Simulation summary

DFT-r2SCAN predicts that Fr₂PoO₃ [P2₁/c] has a magnetic moment of 0.0 μB per atom.
DFT-r2SCAN gives IrAc₃ [R3̄m] a magnetic moment of 0.1 μB per atom.